Calculated properties

With the study of adsorption in HSE06 (starting from r2SCAN+rVV10's structures), we obtain for the (010) surface of K2Ag8MnAl5F28 in P2/m (remark: on one of two sides that nearly tie) a CO adsorption energy (HSE06) of -0.74 eV.